Formula  Symmetry  Method  Atomic volume [Å3/atom]
La8IrGa2  C2/m  r²SCAN  30.3